G0W0 from r²SCAN (with r²SCAN's spin-orbit coupling added) gives Ga2ZnBeLi2As4 (space group P-4m2, no. 115) a computed lowest direct G₀W₀ quasiparticle gap including SOC of 1.60 eV and a computed G0W0+SOC direct–fundamental gap difference of 0.06 eV.
G0W0 from r²SCAN (with r²SCAN's spin-orbit coupling added) gives Ga2Al2GeSb2Te (space group P21212) a computed lowest direct G₀W₀ quasiparticle gap including SOC of 1.24 eV and a computed G0W0+SOC direct–fundamental gap difference of 0.21 eV.
G0W0 from r²SCAN (with r²SCAN's spin-orbit coupling added) predicts that Cd8Be3O11 (space group Cc) has a computed lowest direct G₀W₀ quasiparticle gap including SOC of 2.14 eV and a computed G0W0+SOC direct–fundamental gap difference of 0.00 eV.
G0W0 from r²SCAN (with r²SCAN's spin-orbit coupling added) gives Be5Zn2Hg3Te10 (space group I-42d, no. 122) a computed lowest direct G₀W₀ quasiparticle gap including SOC of 2.09 eV and a computed G0W0+SOC direct–fundamental gap difference of 0.00 eV.
G0W0 from r²SCAN (with r²SCAN's spin-orbit coupling added) predicts that NbNaN2 (space group P2/c, no. 13) has a computed lowest direct G₀W₀ quasiparticle gap including SOC of 2.68 eV and a computed G0W0+SOC direct–fundamental gap difference of 0.40 eV.
G0W0 from r²SCAN (with r²SCAN's spin-orbit coupling added) predicts that Zr3Sr4O10 (space group Pbca, no. 61) has a computed lowest direct G₀W₀ quasiparticle gap including SOC of 5.99 eV and a computed G0W0+SOC direct–fundamental gap difference of 0.06 eV.
G0W0 from r²SCAN (with r²SCAN's spin-orbit coupling added) gives OsSiAsP (space group Pnma, no. 62) a computed lowest direct G₀W₀ quasiparticle gap including SOC of 1.23 eV and a computed G0W0+SOC direct–fundamental gap difference of 0.25 eV.
G0W0 from r²SCAN (with r²SCAN's spin-orbit coupling added) gives RhCsTe2 (space group R-3m, no. 166) a computed lowest direct G₀W₀ quasiparticle gap including SOC of 1.24 eV and a computed G0W0+SOC direct–fundamental gap difference of 0.10 eV.
G0W0 from r²SCAN (with r²SCAN's spin-orbit coupling added) predicts that GaInAs2 (space group Pna21, no. 33) has a computed lowest direct G₀W₀ quasiparticle gap including SOC of 0.66 eV and a computed G0W0+SOC direct–fundamental gap difference of 0.00 eV.
G0W0 from r²SCAN gives AlLi3O3 (space group C2221, no. 20) a computed lowest direct G₀W₀ quasiparticle gap including SOC of 8.42 eV and a computed G0W0+SOC direct–fundamental gap difference of 0.12 eV.
G0W0 from r²SCAN predicts that B1 MgS has a computed lowest direct G₀W₀ quasiparticle gap including SOC of 5.80 eV and a computed G0W0+SOC direct–fundamental gap difference of 0.94 eV.
G0W0 from r²SCAN (with r²SCAN's spin-orbit coupling added) gives BiLiSe2 (space group P-3m1, no. 164) a computed lowest direct G₀W₀ quasiparticle gap including SOC of 1.09 eV and a computed G0W0+SOC direct–fundamental gap difference of 0.03 eV.